Computed values

| Formula | Case | Theory | Remark | Gallium-69 contact hyperfine constant [MHz] | Axial hyperfine coupling constant b of ⁶⁹Ga (with A∥ = a + 2b) [MHz] |
|---|---|---|---|---|---|
| alpha-gallium mononitride | B(Ga) center, charge +1, spin 1/2, about C3v symmetry, nucleus: Ga with 4 N at 1.95 Å, 2.96 Å from the atom with the most spin | PBEsol on HSE06 geometries | the isotropic part lacks core polarization | -10.1 | 0.39 |